Calculated properties

## Sc2InN3 (scandium indium nitride) (P-3m1), cadmium on the indium site, 1/8 substitution
PBEsol results
remark: doubtful
substitution energy: 1.54 eV

## ScGa2AlO6 (R3), In substituting for Ga (site 2 of 2), 1 in 8
r2SCAN results
remark: doubtful: it includes the strain energy of another functional's geometry
substitution energy: 1.13 eV

## cubic Li3Bi (Fm-3m), Ca substituting for Li (next to 4 Bi and 4 Li), 1 in 24
PBEsol results
remark: doubtful
substitution energy: 0.69 eV

## GeSiC2 (P-6m2), aluminum on the germanium site, 1/9 substitution
rev-vdW-DF2 results
substitution energy: 0.18 eV

## Mo4S3Se5 (P3m1), vanadium on the molybdenum site (site 2 of 4), 1/12 substitution
PBEsol results
remark: doubtful: it includes the strain energy of another functional's geometry
substitution energy: -0.05 eV

## BaPtSi (barium platinum silicide) (P213), iron on the platinum site, 1/8 substitution
PBE results
substitution energy: 2.83 eV

## intermetallic Y2CuGa8 (Cmmm), germanium on the gallium site (site 2 of 3), 1/24 substitution
PBE results
substitution energy: 0.14 eV

## SrLaGaO4 (I4mm), Pb substituting for Ga, 1 in 5
PBEsol+D3 results
remark: doubtful: it includes the strain energy of another functional's geometry
substitution energy: 5.47 eV

## MnBi2Se2Te2 (P1), iodine on the selenium site (next to 3 Bi), 1/8 substitution
LDA results
remark: doubtful: it includes the strain energy of another functional's geometry
substitution energy: 0.34 eV

## Sn3GeO8 (Immm), bismuth on the tin site (site 2 of 2), 1/6 substitution
revPBE results
remark: doubtful: it includes the strain energy of another functional's geometry
substitution energy: 2.65 eV

## Zr2CS MAX phase (P63/mmc), Cl substituting for C, 1 in 8
PET-OMat-S (machine-learned potential) results
substitution energy: 1.97 eV

## Ba3HfZr2O9 (barium hafnium zirconium oxide) (P4/mmm), potassium on the barium site (site 1 of 2), 1/6 substitution
PBE results
substitution energy: 3.98 eV

## In2Ga2AlSb5 (indium gallium aluminum antimonide) (C2), silicon on the gallium site (site 2 of 2), 1/6 substitution
PET-OMat-S (machine-learned potential) results
substitution energy: 1.04 eV

## tau-Co23B6, iron on the cobalt site (next to 4 Co), 1/23 substitution
MACE-MPA-0 (machine-learned potential) results
substitution energy: -0.38 eV

## NiCu2 (Fm-3m), Mn substituting for Ni, 1 in 8
r2SCAN results
substitution energy: -0.06 eV

## Al4Se3S (P3m1), Zn substituting for Al (site 2 of 4), 1 in 16
r²SCAN+D3(BJ)-ATM results
remark: doubtful
substitution energy: 1.12 eV

## Ca6As2Cl3Br3 (P-4m2), tellurium on the chlorine site (site 2 of 2), 1/6 substitution
SevenNet-l3i5 (machine-learned potential) results
substitution energy: 2.39 eV

## BiSb3SeTe5 (R3m), chlorine on the selenium site, 1/4 substitution
PET-OMat-S+D3(BJ) (machine-learned potential) results
substitution energy: -0.69 eV

## NbW2MoSe8 (niobium tungsten molybdenum selenide) (P-6m2), bromine on the selenium site (site 3 of 4), 1/24 substitution
SevenNet-0 (machine-learned potential) results
remark: doubtful: it includes the strain energy of another functional's geometry
substitution energy: 0.84 eV

## Al4As3P (P-43m), Zn substituting for Al, 1 in 16
LDA results
remark: doubtful: it includes the strain energy of another functional's geometry
substitution energy: 1.37 eV

## InNa3O2 (Pmmm), Pb substituting for In, 1 in 4
LDA results
remark: doubtful: it includes the strain energy of another functional's geometry
substitution energy: 0.09 eV

## In2NAs (R3m), cadmium on the indium site (3-fold site), 1/14 substitution
MACE-MPA-0 (machine-learned potential) results
substitution energy: 0.31 eV

## GeSi2N4 (P21/m), oxygen on the nitrogen site (site 4 of 4), 1/16 substitution
PBE results
remark: doubtful: it includes the strain energy of another functional's geometry
substitution energy: 0.50 eV

## BiSbSeTe2 (P1), Ge substituting for Bi (next to 1 Se and 5 Te), 1 in 6
PET-OMat-S+D3(BJ) (machine-learned potential) results
substitution energy: 0.29 eV